Compound  Symmetry  System  Method  Remark  Result
β-Si3N4(0001) functionalized with 6.0 F/nm² and 6.0 NH/nm²  -  one impact of a neutral 50 eV Ar atom, normal incidence, aimed 0.1 Å from the highest Si atom, on a line passing 0.93 Å from an F 1.1 Å above the top and 0.10 Å from an Si 0.1 Å below the top, slab at 0 K  RPBE on r²SCAN geometries  not checked against measurements; one trajectory, not a mean  lasting energy change (of the relaxed slab and whatever left it, at rest, over the untouched slab and the free projectile) 3.79 eV
wurtzite zinc(II) oxide  P63mc  pair made of Zn-site Ag and an interstitial H atom (Ag_Zn–H_i), charge +1, spin 1/2, about Cs symmetry, nucleus: O with 4 Zn at 1.99 to 2.00 Å, 2.99 Å from the atom with the most spin  PBEsol on HSE06 geometries  sensitive to the k-mesh  isotropic ¹⁷O hyperfine coupling a -5.01 MHz; axial ¹⁷O hyperfine coupling b (A∥ = a + 2b) -1.35 MHz; quadrupole coupling eQVzz/h of ¹⁷O -0.68 MHz; net spin on the atom (in its Voronoi cell) 0.009 electrons
the reaction Si2Cl6* → 2 SiCl3* on Si-terminated TaSi2(10-12) precovered with 6.5 Br per nm²  -  1.53 nm² cell  harmonic transition-state theory on RPBE//rev-vdW-DF2  the surface itself rearranges; the layer rearranges into a higher form than its reference, and a lower one may exist; may be too fast, as any rise to the separated fragments isn't counted; further bonds break past the saddle  log10 of the reaction probability per collision from the gas (300 °C, if the layer doesn't block it) -48.6
Ta2AlC  P63/mmc  Al-site Mo (Mo_Al)  optB86b-vdW on r²SCAN geometries  not checked against measurements  solution energy (against bulk Mo and bulk Al) 1.23 eV